Simulation summary

| Formula | Symmetry | System | Theory | Remark | Result | measured |
|---|---|---|---|---|---|---|
| In2Ga6Se5S3 | P3m1 | neutral selenium monovacancy (site 5 of 5), 48-atom supercell | PBE+D3(BJ) | - | mean outward displacement of first-shell atoms from the defect site -0.341 Å; max. displacement of host atoms 0.343 Å | - |
| Al4P3As | P-4m2 | Ge substituting for P (site 2 of 2), under +1.5% of biaxial strain in the (001) plane, 1 in 12 | PBE | - | substitutional energy 2.29 eV | - |
| Cs4SnPb3I12 | Pm | - | PET-OMat-S (machine-learned potential) | - | atomic volume 48.2 Å³ per atom | - |
| LaPt2Si | R-3m | neutral silicon monovacancy, 32-atom cell, chemical potentials of the pure elements | PBEsol | - | E_f 2.66 eV | - |
| SiGe | Iba2 | neutral native germanium interstitial, 32-atom simulation cell, Si-rich chemical potentials | LDA | doubtful: it includes the strain energy of another functional's geometry | E_f 2.23 eV | - |
| TiMoN2 | P-6m2 | (11-20) surface, 4.3 Å film | PBE | - | theoretical bandgap energy 0.00 eV | - |
| germanium dioxide | I4_1/amd | (001) facet, 6.8 Å thick film | PBEsol | - | workfunction 6.66 eV | GeO2 (rutile, P42/mnm): work function = 5.5 eV |
| Hf4PtS8Se2 | Cm | - | PET-MAD-S 1.6+D3(BJ) (machine-learned potential) | - | bulk elastic modulus 34 GPa | - |